Simulation summary

Compound; Case; Method; Remark; Integrated IR absorption intensity per cell, summed over both in-plane polarisations [km/mol]
α-cristobalite SiO2(101) with 4.9 single silanols per nm²; "band of the bend of OH bonded to Mg and Si (the higher in wavenumber of 2 such; one mode per cell) at the reacting site after the step Mg-O-H* + HfCl4 → Mg-O-HfCl3* + HCl (earlier: MgCp2 binds at O-H and loses Cp as CpH, then H2O replaces the grafted group's Cp with OH, releasing CpH), 1.6 nm² cell"; DFT-PBEsol; "not checked against measurements; the product may have lower forms; rough, from few k-points"; 110